| formula | system | functional | remark | result |
|---|---|---|---|---|
| adlayer of tmeda on Si-terminated NiSi2(111) | 1.54 nm² cell, tmeda: tetramethylethylenediamine | RPBE//rev-vdW-DF2 | not checked against measurements | mean adsorption energy per adsorbate (negative if bound) (0.7 per nm²) 0.10 eV; mean adsorption energy per adsorbate (negative if bound) (1.3 per nm²) 0.32 eV; mean adsorption energy per adsorbate (negative if bound) (2.6 per nm²) 0.18 eV |
| gas-phase dissociation Rh(Me-amd)2⁻ → Rh(Me-amd) + Me-amd⁻ | Me-amd: N,N'-dimethylacetamidinato | ωB97M-V//ωB97X-D3(BJ) | not checked against measurements; a ground state's spin is unsure | dissociation energy at 0 K 2.76 eV |
| MgCl2 (10-14) surface | reaction Mg(Me2amd)2* → Mg vacancy + Mg(Me2amd)2(g) (Me2amd = N,N'-dimethylacetamidinate) at a top Mg atom (originally bonded to 5 Cl), surface unit cell of 1.56 nm² | rev-vdW-DF2//r²SCAN+rVV10 | not checked against measurements | desorption energy of the etch product 2.79 eV |
| unsupported 6-cation-layer ZrO2 (001) slab cleaved from the monoclinic P21/c phase | 3 H2O(ads) per side per cell, cell area 27 Å² | HSE06 on r²SCAN+rVV10 geometries | the same calculation in r2SCAN+rVV10 missed its lab check | surface energy (mean of both faces, relative to the crystal and free H2O at 0 K) -0.25 J/m2; energy change from the bare film (per H2O taken up, negative if favorable) -0.964 eV |
| Mo(N(CH3)2)2 adsorbed on Mo(111) | - | RPBE//rev-vdW-DF2 | the same calculation in rev-vdW-DF2 missed its lab check | formation energy (against Mo(s), CH4(g), NH3(g) and H2(g)) 3.08 eV |
| hexagonal 4H polymorph of CaGeO3 | fully relaxed, space group P31c | r²SCAN+rVV10 | not checked against measurements; the 4H hexagonal cell's phonons weren't tested | shortest lattice constant 5.347 Å; middle lattice constant 5.347 Å; longest lattice constant 9.072 Å; volume per formula unit 56.16 Å³; largest displacement from an ideal site 0.72 Å |
| gas-phase dissociative electron attachment e⁻ + Si(NEt2) → Si⁻ + NEt2 | - | PBE0-D3(BJ)//ωB97X-D3(BJ) | not checked against measurements | thermochemical threshold energy at 0 K 2.37 eV |
| a 5-atom W cluster on α-cristobalite SiO2(101) with 4.9 Si-CH3 per nm² | lowest form found, unreacted with the surface | r²SCAN+rVV10 | this method missed its lab check | energy per atom relative to the bulk metal 4.19 eV; binding energy per atom against free atoms (positive if bound) 4.16 eV |